Calculated properties

## paramontroseite VO2 (space group Pnma), -0.8% biaxial strain in the (010) plane
r2SCAN results
maximum first-shell bond length around oxygen: 2.080 Å
strain perpendicular to the (010) plane: 0.126 %

## monoclinic Sb7O5F11 (space group C2, no. 5), at 7.5 GPa
PBEsol results
maximum first-shell bond length around oxygen: 2.226 Å
change in cell volume: -12.83 %

## triclinic CH3N3O2Se (space group P-1, no. 2)
r2SCAN+D3(BJ) results
maximum first-shell bond length around oxygen: 1.613 Å

## monoclinic Te2SeSO8 (space group Cm, no. 8), +1% uniaxial strain along [010]
r2SCAN results
maximum first-shell bond length around oxygen: 2.063 Å
average lateral strain: -0.172 %

## Y3TaO7 (space group Cmcm)
HSE06 results
maximum first-shell bond length around oxygen: 2.358 Å

## GaNbO4 (space group C2/m), +1.5% uniaxial strain along [100]
HSE06 results
maximum first-shell bond length around oxygen: 2.198 Å
average lateral strain: -0.475 %

## RuO2 (space group C2/m), -0.5% biaxial strain in the (001) plane
r2SCAN results
maximum first-shell bond length around oxygen: 1.995 Å
strain perpendicular to the (001) plane: 0.739 %

## C2H5O3Re (space group P21/c), at 1.5 GPa
HSE06+D3 results
maximum first-shell bond length around oxygen: 1.705 Å
change in cell volume: -9.793 %

## triclinic C6H4F8N2O6 (space group P-1, no. 2)
HSE06+D3 results
maximum first-shell bond length around oxygen: 1.424 Å

## monoclinic TcPdO4 (space group P21/c, no. 14), -1.5% biaxial strain in the (001) plane
r2SCAN results
maximum first-shell bond length around oxygen: 2.081 Å
strain perpendicular to the (001) plane: 1.338 %

## orthorhombic RuIrO4 (space group Pmn21, no. 31), +1.2% biaxial strain in the (001) plane
r2SCAN results
maximum first-shell bond length around oxygen: 2.008 Å
strain perpendicular to the (001) plane: -1.752 %

## triclinic C2H8ClN5O (space group P-1, no. 2), at 6 GPa
HSE06+D3 results
maximum first-shell bond length around oxygen: 0.981 Å
change in cell volume: -18.73 %

## La4CuO7 (space group C2/m), -1.6% uniaxial strain along [100]
r2SCAN results
maximum first-shell bond length around oxygen: 2.512 Å
average lateral strain: 0.668 %

## C5H7N11O6 (space group P-1), at 1 GPa
r2SCAN+D3(BJ) results
maximum first-shell bond length around oxygen: 1.262 Å